Calculations on CdI2-type SiS2 [P-3m1] with RS-DDH yield a calculated maximum bandgap in the neighbourhood of the Fermi energy of 2.394 eV and a calculated energy gap between occupied and unoccupied states of 2.394 eV.